Computed values

TiAu$_{2}$ in No. 139
functional: SCAN+rVV10
N(E) within ~0.2 eV of E$_{F}$: 0.466 states/eV per atom
mean Fermi velocity ⟨v$_{F}$⟩: 2.679 10⁵ m/s
DOS spin polarization near E$_{F}$: 49.12 %
maximum local spin moment: 0.300 μ_B